crystal & space group & theory & computed minimum direct band gap [eV] & computed band gap with SOC [eV] \\
\hline
Mn2Sb3O6Br & P2/c & r2SCAN+U+rVV10 & 2.58 & 2.57 \\